Computed values

baddeleyite-type hafnium dioxide, Ba–vacancy complex (Ba_Hf–V_O), charge -1, spin 1/2, on the O site with 3 Hf at a mean 2.08 Å, about C1 symmetry, nucleus: O with 4 Hf at 2.07 to 2.25 Å, 5.52 Å from the atom with the most spin by DD-PBE0 on HSE06 geometries → isotropic ¹⁷O hyperfine coupling a -8.31 MHz, axial ¹⁷O hyperfine coupling b (A∥ = a + 2b) -1.38 MHz, net spin on the atom (in its Voronoi cell) 0.010 electrons
bare rutile GeO2(110), ordered monolayer of the alcohol C10H5F17O (R-OH → RO* + H*, R = 1H,1H,2H,2H-perfluorodecyl, H* on a surface anion) by BEEF-vdW on rev-vdW-DF2 geometries (remark: not checked against measurements; sensitive to the slab's thickness; a small difference, which magnifies errors; at one density or more, protons moved, so the layer isn't quite the equation's product) → reaction energy per added molecule (on going from 2.80 to 3.74 per nm², negative if favourable) -1.7 eV